Simulation summary

r²SCAN gives CuAl (space group Cm) a bulk modulus of 128 GPa.
r2SCAN+U+rVV10 shifted to the HSE06 gap gives Tl2Mn3Br8 (space group C2/m) a refractive index at 589 nm (along b) of 2.00, a refractive index at 589 nm (along c) of 2.01 and a refractive index at 589 nm (perpendicular to the bc plane) of 2.08.
r2SCAN+rVV10 predicts that CsTlBeBr4 (space group P21/m) has a mean electron effective mass of 0.61 m_e.
r²SCAN gives LaAg(SeO4)2 (space group P-3m1) a nearest neighbours (Se–O) of 1.61 Å, a nearest neighbours (La–O) of 2.38 Å and a nearest neighbours (Ag–O) of 2.62 Å.